Computed values

AlScTe₂ (#164) (4 + 4 superlattice) was studied in PBEsol, where its Debye temperature ΘD from the average sound velocity equals 276.0 K.
Within PET-MAD-S 1.6 (machine-learned potential), Ag₂AsPSe₂ (#11) (1 + 1 superlattice) is found to have a Debye temperature ΘD from the average sound velocity of 152.3 K.